Calculated properties

| Formula | Case | Functional | Remark | Result |
|---|---|---|---|---|
| the reaction Ti(CH3CH(CH2)O)(CH3CH(CH3)O)* → Ti(CH3CH(CH3)O)* + CH3CH(CH2)O* on Si/Ti-terminated Ti5Si3(0001) | - | r²SCAN+rVV10//rev-vdW-DF2 | the same calculation in rev-vdW-DF2 missed its lab check; run without spin, with rev-vdW-DF2's change with spin added; the program warned about an electronic state | intrinsic activation energy of the surface step, from the adsorbed reactant 1.76 eV |
| alpha-quartz GeO$_2$ | titanium on the germanium site, charge +1, spin 1/2, about C1 symmetry, nucleus: Ti with 4 O at 1.76 to 1.99 Å, part of the defect, 1.99 Å from the atom with the most spin | DD-PBE0 on HSE06 geometries | transition-metal guests' couplings missed their lab check; a lower, rearranged state exists; the orbital term is left out, and may be large | axial component of the ⁴⁷Ti hyperfine tensor, (A∥ − a$_{iso}$)/2 -0.14 MHz |
| (110) CuCl | reaction Cu* + Cl* + HBr(g) → Cu vacancy + CuBr(g) + HCl(g) at a top Cu atom (originally bonded to 3 Cl), 1.60 nm² supercell | r²SCAN+rVV10 | this method missed its lab check on which materials etch; the whole slab distorted, so it may not be the real surface | net reaction energy per atom removed 2.82 eV |
| diamond(111) slab whose top C atoms each bear a single H | Cl atom (in ClMoO2; bonded to Mo) of the adsorbed product of the step C-H* + MoO2Cl2 → C-MoO2Cl* + HCl, coverage 1.14 × 10¹⁴ cm⁻² | HSE06 ΔSCF on r²SCAN+rVV10 geometries | its lab check passed, but had no case like this; the product may have lower forms; less sure, as electrons probably drifted into a level that the hole pulls down | Cl 2p3/2 binding energy (referenced to the vacuum level of the adsorbate-free surface, calibrated to one measured line) 203.50 eV |
| Al/Mo co-substituted Pca2₁ HfO$_2$ (Al on 6.25% of cation sites, Mo on 3.12% of cation sites) | mechanically free, single Hf$_{29}$Al$_2$MoO$_{64}$ SQS, monodomain, long axis as 1, polarization as 3, sign of P taken from the fluorite reference | GGA-PBEsol | not checked against measurements | stress-form piezoelectric constant (e33) -1.75 C m⁻²; stress-form piezoelectric constant (e31) -2.63 C m⁻²; stress-form piezoelectric constant (e32) -1.85 C m⁻²; stress-form piezoelectric constant (e15) -0.45 C m⁻²; stress-form piezoelectric constant (e24) 0.73 C m⁻² |
| the aqueous cleavage of the Ge-Ge bond of Ge(GeH3)(OH)F-GeH3 (a cluster model of germanium) by HF | 3 further explicit waters, etchant at 1 mol/L, associative path | ωB97M-V/C-PCM//B3LYP-D4 | this method missed its lab check | ΔG(separated reactants → reactant complex) at 25 °C 26.1 kJ/mol; ΔG(INT1, adduct) at 25 °C relative to separated reactants 36.2 kJ/mol; ΔG(TS2, Ge–Ge cleavage) vs. separated reactants at 25 °C 150.1 kJ/mol; Gibbs free energy of the second intermediate (bond cleaved, new group on the central atom) relative to the separated reactants at 25 °C 140.5 kJ/mol; Gibbs free energy change from the separated reactants to the product complex at 25 °C 10.5 kJ/mol |
| amorphous GaF$_3$ (a-GaF$_3$) | ligand transfer F* + SiCl2(CH3)2 → Cl* + SiFCl(CH3)2, which hands Cl to a top Ga atom (originally bonded to 5 F), 1.39 nm² supercell | HSE06-D3(BJ)//r²SCAN+rVV10 | not checked against measurements; one site of one small amorphous model | energy of the most strongly bound state found relative to the separated reactants -1.41 eV; ΔE$_{reaction}$, most strongly bound state found to noninteracting products 0.59 eV |
| gas-phase protolysis Mo((CH3)3CN)2(N(CH3)2)2 + H2O2 → Mo((CH3)3CN)2(N(CH3)2)(OOH) + HN(CH3)2 | - | r²SCAN-D4//ωB97X-D3(BJ) | the same calculation in ωB97M-V missed its lab check on transition metals' reaction enthalpies | ΔH of reaction at 298 K -44.7 kJ/mol |
| bare AlN(10-10) | etch step *AlCl2 + Cl2(g) → *AlCl2-Cl + Cl (on 1 Al and 1 N), where Cl is shared with Al (Cl2 splitting its Cl-Cl bond; once the site has reacted with 2 Cl2), 0.93 nm² cell | r²SCAN+rVV10 | - | ZPVE correction to the adsorption energy before reaction 0.03 eV |
| otherwise H-covered cubic SiC(001)-2×1 (3C polytype) | reaction PH3(g) → PH2* + H* (dissociative adsorption) at the two atoms of one dimer (bare Si and bare Si), 1.52 nm² supercell | HSE06-D3(BJ)//r²SCAN+rVV10 | r2SCAN+rVV10 missed its lab check on barriers | activation barrier from the adsorbed state 0.45 eV; apparent activation energy (TS relative to the separated reactants) -0.94 eV; activation energy of the reverse reaction 2.55 eV |
| Ta_Co at the Si-terminated CoSi$_2$(111)/β-Si$_3$N$_4$(0001) coincidence interface | preferred site, area per solute 0.49 nm², surface cell ratio 4:1, relative rotation 0°, residual Si$_3$N$_4$ strain -1.2% / -1.2% | r²SCAN | an idealized interface, with no sites tried inside the Si3N4 | closest Ta-Si separation at the solute atom 2.37 Å; closest Ta-Co separation at the solute atom 3.24 Å; net atomic charge of the Ta solute (Bader) 0.79 e; site volume of the Ta solute from Voronoi tessellation 16.2 Å^3 |
| Ru occupying Si sites at the (131) twin plane in C54 TiSi$_2$ | solute density 1.37 per nm², axis labels chosen so that a < b < c | LAK + Landauer transport | the same calculation in r2SCAN missed its lab check on pure metals' clean boundaries; may not be converged | solute contribution to the specific grain boundary resistance 0.11 fΩ m²; Sharvin-corrected specific resistance 2.01 fΩ m²; 1 − T̄ (T̄ = mean electron transmission probability) 55.9 %; G/A (Landauer) 0.2773 ×10¹⁵ S/m² |
| amorphous In-Ga-O with In:Ga = 1:5 | O atom (bonded to 3 Ga; 2.72 Å from the defect) at an O vacancy holding one H (charge -1; as H on metal; the missing O was bonded to 3 Ga; nearest metals Ga at 1.7 Å, Ga at 1.8 Å, Ga at 2.2 Å, In at 3.2 Å and Ga at 3.4 Å) | r²SCAN | not checked against measurements; a learned potential made the glass; metals trap two of the electrons, and in HSE06 such forms are almost never as stable as charge +1; without the cell's charged background, about 0.2 eV higher per unit of positive charge; with the core hole its sign may differ | O 1s binding energy shift without final-state effects, relative to the O average in the defect-free film 0.23 eV; O 1s binding energy shift in the initial-state approximation, relative to the same atom without the defect 0.18 eV |
| NH$_2$ on bare t-W$_2$N(001) (β-Mo$_2$N structure type) | associative (non-dissociative) adsorption at 0.68 nm⁻² | r²SCAN+rVV10 | the surface is metastable, as it has a lower form | energy cost of deforming the surface to its adsorbed geometry 0.31 eV; adsorbate distortion energy 0.03 eV; interaction energy of adsorbate and substrate frozen in their adsorbed geometries -4.22 eV; non-local van der Waals contribution to the adsorption energy -0.18 eV; zero-point energy change upon adsorption (ΔZPE) 0.21 eV; ω$_{max}$ of the adsorbate (harmonic) 3541 cm⁻¹ |
| gaseous SiHFCl | name: chlorofluorosilyl radical | binary-encounter-Bethe (BEB) theory on G0W0 levels//ωB97X-D3(BJ) | not checked against measurements | k$_{iz}$ (Maxwellian, T$_e$ = 2 eV) 1.5e-16 m³/s; k$_{iz}$ (Maxwellian, T$_e$ = 3 eV) 1.3e-15 m³/s; k$_{iz}$ (Maxwellian, T$_e$ = 5 eV) 9.2e-15 m³/s; k$_{iz}$ (Maxwellian, T$_e$ = 10 eV) 5e-14 m³/s |
| OH-terminated α-cristobalite SiO$_2$(101) bearing 4.9 single Si–OH groups per square nanometer | C atom (in C6H6N; bonded to H and 2 C; one of 5 alike) of the adsorbed product of the step OH* + aniline → NHPh* + H2O, coverage 0.61 × 10¹⁴ cm⁻² | HSE06 ΔSCF on r²SCAN+rVV10 geometries | not checked against measurements; the product may have lower forms | core-level C 1s binding-energy shift (relative to C bonded to H and 2 C in gaseous aniline, C-C 1.39 to 1.40 Å) 0.05 eV |